DFT results

## alpha-quartz silica, Ge_Si-Ge_Si complex, charge -1, spin 1/2, about C1 symmetry, nucleus: O with 1 Si at 1.60 Å and 1 Ge at 1.75 Å, 3.31 Å from the atom with the most spin
DD-PBE0 on HSE06 geometries results
remark: this charge is never the stable one
isotropic ¹⁷O hyperfine coupling a: -38.8 MHz
axial ¹⁷O hyperfine coupling b (A∥ = a + 2b): -2.07 MHz
quadrupole coupling eQVzz/h of ¹⁷O: -6.72 MHz
net spin on the atom (in its Voronoi cell): 0.034 electrons

## alpha-alumina, Al_i, charge 0, spin 1/2, about C3 symmetry, nucleus: O with 4 Al at 1.83 to 2.02 Å, 3.67 Å from the atom with the most spin, mean of 3 alike
DD-PBE0 on HSE06 geometries results
remark: the state is in doubt
isotropic ¹⁷O hyperfine coupling a: -4.04 MHz
axial ¹⁷O hyperfine coupling b (A∥ = a + 2b): -0.38 MHz
quadrupole coupling eQVzz/h of ¹⁷O: 2.04 MHz
net spin on the atom (in its Voronoi cell): 0.002 electrons

## argutite (germanium dioxide), N_O-V_O complex, charge +2, spin 1/2, about C2v symmetry, nucleus: O with 3 Ge at 1.87 to 1.90 Å, 5.15 Å from the atom with the most spin, mean of 4 alike
PBEsol on HSE06 geometries results
isotropic ¹⁷O hyperfine coupling a: -0.64 MHz
axial ¹⁷O hyperfine coupling b (A∥ = a + 2b): -0.83 MHz
quadrupole coupling eQVzz/h of ¹⁷O: 7.78 MHz
net spin on the atom (in its Voronoi cell): 0.004 electrons

## monoclinic hafnium oxide (P21/c), Co_i, charge 0, spin 1/2, about C1 symmetry, nucleus: O with 1 Co at 2.01 Å and 3 Hf at 2.12 to 2.16 Å, 2.01 Å from the atom with the most spin
DD-PBE0 on HSE06 geometries results
isotropic ¹⁷O hyperfine coupling a: -14.3 MHz
axial ¹⁷O hyperfine coupling b (A∥ = a + 2b): -4.28 MHz
quadrupole coupling eQVzz/h of ¹⁷O: -1.77 MHz
net spin on the atom (in its Voronoi cell): 0.014 electrons

## InGaZnO4 (P2/m), Li on Zn's site next to N on O's site, Ga and Zn ordered in rows, charge +3, spin 1/2, on the O site with 2 Ga and 2 Zn at a mean 1.99 Å, about C1 symmetry, nucleus: O with 1 N at 1.38 Å and 2 Ga at 2.00 to 2.11 Å, 1.38 Å from the atom with the most spin
HSE06 results
isotropic ¹⁷O hyperfine coupling a: -11.8 MHz
axial ¹⁷O hyperfine coupling b (A∥ = a + 2b): -20.1 MHz
quadrupole coupling eQVzz/h of ¹⁷O: -12.1 MHz
field-gradient asymmetry η: 0.72
net spin on the atom (in its Voronoi cell): 0.102 electrons
net s spin on the atom (in its PAW sphere): 0.002 electrons

## hafnon (hafnium silicate), Al_Si, charge +1, spin 1, about C2 symmetry, nucleus: O with 1 Si at 1.63 Å and 2 Hf at 2.11 to 2.32 Å, 2.75 Å from the atom with the most spin, mean of 2 alike
r2SCAN on HSE06 geometries results
remark: a lower, rearranged state exists; in a test radical the isotropic part was over 25% off the all-electron value
isotropic ¹⁷O hyperfine coupling a: -3.51 MHz
axial ¹⁷O hyperfine coupling b (A∥ = a + 2b): -3.91 MHz

## monoclinic gallium oxide, Mn_Ga, charge +1, spin 3/2, on the Ga site with 6 O at a mean 2.00 Å, about Cs symmetry, nucleus: O with 2 Ga at 1.87 Å and 1 Mn at 1.89 Å, 1.89 Å from the atom with the most spin
HSE06 results
isotropic ¹⁷O hyperfine coupling a: 1.29 MHz
axial ¹⁷O hyperfine coupling b (A∥ = a + 2b): 2.77 MHz
quadrupole coupling eQVzz/h of ¹⁷O: 7.00 MHz
field-gradient asymmetry η: 0.40
net spin on the atom (in its Voronoi cell): 0.021 electrons
net s spin on the atom (in its PAW sphere): -0.001 electrons